Calculated properties

* IrTaO4 (I41md): SevenNet-l3i5 (machine-learned potential) lowest Γ-point phonon frequency excluding acoustic modes (imaginary reported as negative) 98.39 cm⁻¹
* α-Bi2SeO5 (Aem2), +1.5% biaxial strain in the (001) plane: SevenNet-l3i5+D3(BJ) (machine-learned potential) strain energy E_s 1.636 meV atom⁻¹, average in-plane normal stress (+ tensile, − compressive) 1.047 GPa
* ordered Mg0.2Cd0.4Hg0.4O (P1): hybrid DFT (HSE06) volume 15.8 Å3/atom
* Hf8Rh2AgAu (I4/mmm): hybrid DFT (HSE06) DOS within ~0.4 eV of E_F 0.446 states/eV per atom
* Sc2WN4 (Fddd): TASK hole effective mass (harmonic mean over directions) 0.963 m_0
* NaIrSe2 (P-3m1): DFT (r2SCAN) mass density 7.549 g/cc, mean nearest-neighbour distance 2.642 angstrom, lattice parameter a 3.820 angstrom, c 6.495 angstrom, mean Na-site bond distance (CN = 8) 3.053 angstrom
* ZnRh2Ga (Fm-3m): DFT (PBEsol) DOS within ~0.2 eV of E_F 0.277 states/eV per atom, average v_F 7.650 10⁵ m/s
* SrCoO6I (P312), on the lattice of SrRhO6I: SevenNet-l3i5 (machine-learned potential) lowest Γ-point phonon frequency excluding acoustic modes (imaginary reported as negative) 94.61 cm⁻¹
* SnSi5 (I-4m2): DFT (PBEsol) Voigt–Reuss–Hill shear modulus 51.18 GPa, Young's modulus E in the Hill approximation 127.0 GPa, second-order elastic constant C11 158.3 GPa, second-order elastic constant C12 30.94 GPa, second-order elastic constant C13 55.54 GPa
* ordered InP0.8Sb0.2 (I-4): DFT (r2SCAN) electron effective mass m* 0.06 m_0
* MoVCu2Ge4 (P4mm): HSE12 calculated E_g 0.00 eV
* HgZnCdSe3 (Cc), +2% uniaxial strain along [010], other dimensions held: Stillinger-Weber (force field) (remark: without LO-TO splitting) highest optical phonon frequency at Γ 305 cm⁻¹
* pyrite-type platinum pernitride: hybrid DFT (HSE06) (remark: doubtful) formation enthalpy 0.44 eV per atom
* ordered Mg0.75Zn0.25O (P-43m), at 4 GPa: GLLB-SC calculated E_g^dir 5.776 eV
* YMoO3 (Pnma), +2.4% uniaxial strain along [001], other dimensions held: hybrid DFT (HSE06) (remark: not the ground state) highest spin moment of any atom 1.957 μ_B, strain energy E_s 5.851 meV atom⁻¹, uniaxial stress σ (positive in tension) 6.297 GPa
* ZrVS4 (P2/m): rVV10 bulk modulus B 42 GPa